Simulation summary

1. BrCa2H3 in P-3m1, no. 164, neutral vacancy on the Br sublattice (V_Br), 54-atom supercell, elemental reference states: MACE-MPA-0 (machine-learned potential) E_form 3.68 eV
2. HfTa3Si2 in Fmm2, neutral Hf vacancy, 36-atom cell, from the pure elements: hybrid DFT (HSE06) (remark: doubtful: it includes the strain energy of another functional's geometry) E_form 3.72 eV